Calculated properties

| compound | method | result |
|---|---|---|
| Ge (111) covered by Hf₂Ni | r²SCAN | interfacial energy -0.12 J m-2 |
| W(110) on Al2O3(0001) (corundum structure) | r2SCAN+rVV10 | vertical distance across the interface 2.25 Å |